PbTbCuSe3 in Pnma by r2SCAN => hole mass along the b-axis 0.53 m_0, mh* along a 1.8 m_0, effective hole mass along the crystallographic c axis 2.1 m_0
K2AuAlCl6 in C2 by r2SCAN+rVV10 => mh* along a 2.6 m_0, hole mass along the b-axis 8.9 m_0